DFT results

We ran r²SCAN+rVV10 on a-SiC0.46N0.127 (2.668 g/cc) (remark: a learned potential made the glass) and found that its tensile modulus is 203 GPa, its mean bond length is 2.035 Å, its formation energy is 0.0555 eV per atom and its hydrostatic pressure P is -5.0 GPa. We ran r2SCAN on amorphous gallium-silicon-selenium (17 at.% Ga, 24 at.% Si and 59 at.% Se) (remark: a learned potential made the glass) and found that its static relative permittivity is 8.94.